First-principles data

La3Bi6Sb2As (C2/m)
functional: GGA-PBEsol
calculated bandgap: 0.00 eV

Rb2ZrClI2Br3 (Fmm2)
functional: PET-MAD-S 1.6 (machine-learned potential)
highest phonon frequency at q = 0 for the cell used in the calculation: 307.7 cm⁻¹

K2HgSe2 (I4/mmm)
functional: r²SCAN
atomic volume: 38.0 Å^3/atom

YScCSe (P-6m2)
functional: DFT-LDA
atomic volume: 17.2 Å^3/atom

Nb2V3Fe (R-3m), +1.5% biaxial strain in the (0001) plane
functional: r²SCAN
lattice constant a: 5.097 Å
c: 11.73 Å
density: 7.448 g/cm³
average nearest-neighbor distance: 2.579 Å
smallest first-neighbour distance of iron: 2.446 Å
distance from Fe to its farthest first-shell neighbor: 2.446 Å

ZrTi2Pd (P4/mmm)
functional: EAM (force field)
remark: doubtful: it relaxed to a cell whose proportions differ from the given one's by over 8%; without LO-TO splitting
highest Γ-point phonon frequency: 228 cm⁻¹

Au2ZnSiTe4 (I-4)
functional: B3PW91
atomic volume: 29.5 Å^3/atom

Sc6AlN7 (Immm), +1.6% biaxial strain in the (001) plane
functional: HSE
lattice constant a: 3.177 Å
unit-cell edge length b: 4.531 Å
c: 21.75 Å
density: 4.187 g/cm³
average nearest-neighbor distance: 2.204 Å
smallest first-neighbour distance of nitrogen: 2.139 Å